Computed values

Within ωB97M-V without VV10//ωB97X-D3(BJ), gaseous TiCl2(NH2)2 (name: diamidodichlorotitanium) is found to have a permanent electric dipole moment of 3.45 D. the ligand-elimination step WF* + H* → W* + HF* on W(110) was studied in rev-vdW-DF2 (remark: this method missed its lab check; probably too high; only an estimate, as no saddle converged), where its activation energy relative to the separately adsorbed reactants equals 2.37 eV.